r²SCAN predicts that a Ga atom (neighbours O at 1.83, 1.85 and 1.86 Å; H at 1.64 Å; nearest metal Zn at 2.83 Å; 1.64 Å from the defect) at an O vacancy holding two H (charge 0; as two H on metals; the missing O was bonded to 2 In, 1 Ga and 1 Zn; nearest metals Ga at 1.8 Å, In at 2.2 Å, In at 2.3 Å, Zn at 2.3 Å and In at 3.6 Å) in InGaZnO₄ quenched into the amorphous state at 270 K ps⁻¹ (remark: not checked against measurements; a learned potential made the glass; with the core hole its sign may differ) has an initial-state Ga 1s binding energy relative to the average for gallium in the defect-free film of 0.31 eV and a Ga 1s binding energy shift in the initial-state approximation, relative to the same atom without the defect of 0.45 eV.

r²SCAN gives a Ga atom (bonded to 4 O; to 5 O without the defect; 2.47 Å from the defect) at interstitial H (charge +1; as a hydroxyl; nearest metals Ga at 2.4 Å, Ga at 2.5 Å, Ga at 2.5 Å, Ga at 2.7 Å and Ga at 2.8 Å) in Ga₂O₃ in the amorphous phase (remark: not checked against measurements; a learned potential made the glass; without the cell's charged background, about 0.2 eV higher per unit of positive charge; with the core hole its sign may differ) an initial-state Ga 1s binding energy relative to the average for gallium in the defect-free film of 0.63 eV and a Ga 1s binding energy shift in the initial-state approximation, relative to the same atom without the defect of 0.21 eV.